- KInBr3 (space group P-3), Ga substituting for In (site 2 of 2), 1 in 8: HSE06 ΔE_sub 0.10 eV
- Nb4CoP (space group P4/mcc), Te-on-P substitution, site fraction 1/4: PBEsol ΔE_sub 3.32 eV
- Y4CS3 (space group I4/mmm), I-on-S substitution (site 1 of 2), site fraction 1/12: r2SCAN-L (remark: doubtful: it includes the strain energy of another functional's geometry) ΔE_sub 3.67 eV
- CaLa2Ni4Ga2 (space group C2/m), Cu-on-Ni substitution (4-fold site), site fraction 1/12: HSE06 ΔE_sub 0.24 eV
- Y2HfPt3Si4 (space group P-4m2), Au substituting for Pt (8-fold site), 1 in 9: PBEsol (remark: doubtful: it relaxed to a cell whose proportions differ from the given one's by over 8%) ΔE_sub 1.03 eV
- RbLiCrO4 (space group P63), Hg substituting for Li, 1 in 6: r²SCAN ΔE_sub 4.70 eV
- Mn2FeAl (space group P4mm), Ni-on-Mn substitution (next to 4 Al and 8 Mn), site fraction 1/16: r²SCAN (remark: doubtful) ΔE_sub -0.46 eV
- FeRhCoGa (space group F-43m), Sn substituting for Ga, 1 in 8: PBEsol ΔE_sub 0.98 eV
- La2W2O9 (space group P-1), Se-on-W substitution (5-fold site), site fraction 1/4: r²SCAN ΔE_sub 6.69 eV
- Ag2O3 (space group Fdd2), In-on-Ag substitution, site fraction 1/12: BLYP ΔE_sub -3.40 eV
- Ag5Sn (space group R32), Pb-on-Ag substitution (next to 10 Ag and 2 Sn), site fraction 1/20: HSE06 ΔE_sub 0.35 eV
- Mg3Cd3S2Te4 (space group P1), Se-on-Te substitution (site 3 of 4), site fraction 1/12: PET-OMAD-S (machine-learned potential) ΔE_sub -0.50 eV
- Ti3NbCo8 (space group Cm), Ta substituting for Ti (next to 12 Co and 4 Ti), 1 in 9: HSE06 (remark: doubtful: it includes the strain energy of another functional's geometry) ΔE_sub 0.06 eV
- Ca4N2ClI (space group R-3m), C substituting for N, 1 in 8: HSE06 (remark: doubtful: it includes the strain energy of another functional's geometry) ΔE_sub 4.15 eV
- MoNiAs (space group P-62m), P substituting for As (3-fold site), 1 in 9: PBEsol ΔE_sub -1.14 eV
- Hg3Zn4Te7 (space group Cm), Ag-on-Zn substitution (site 1 of 4), site fraction 1/12: LDA (remark: doubtful: it includes the strain energy of another functional's geometry) ΔE_sub 0.97 eV